SevenNet-0 (machine-learned potential) predicts that Sr2TeO5 in C2/c has a Voigt–Reuss–Hill shear modulus of 46.56 GPa, a Young's modulus E in the Hill approximation of 118.9 GPa, a Poisson's ratio (Voigt–Reuss–Hill average) of 0.277, a polycrystalline longitudinal elastic wave velocity vl of 5.298 km s⁻¹, a shear sound speed (polycrystalline) of 2.944 km s⁻¹ and a θD from elastic constants of 397.7 K.